1. zinc-blende Si₀.₅Ge₀.₅, (110) in-plane biaxial strain of +0.8%: WC mean atomic volume 21.7 Å^3/atom